Calculated properties

Crystal & Space group & Case & Functional & Atomic volume [Å³/atom] \\
\hline
ordered AlP$_{0.75}$As$_{0.25}$ & Amm2, No. 38 & under biaxial strain of +1% in the (001) plane & PET-MAD-S 1.6 (machine-learned potential) & 21.3 \\
TaVN$_2$ & P-6, No. 174 & - & PET-OMat-S (machine-learned potential) & 10.6 \\
Mg3Al2N4 & C2/c & +2% biaxial strain in the (100) plane & PBE & 11.2 \\
alpha-Rh$_2$O$_3$ & - & under 1.5 GPa & PET-OMat-S (machine-learned potential) & 10.7 \\